First-principles data

When IrLi4O5 in I4/m is calculated with r²SCAN, the volume is 9 Å³ per atom.
We ran r2SCAN+U on F24K6Ni5 in R-3m and found that its volume is 14 Å³ per atom.